DD-RSH-CAM predicts that a neutral native Sr interstitial (Sr_{i}) in K2SrZn2S4 [C2/m] (simulation box of 27 atoms) has a calculated largest Eg near the Fermi energy of 2.827 eV and a calculated HOMO-LUMO energy gap ΔEHL of 2.827 eV.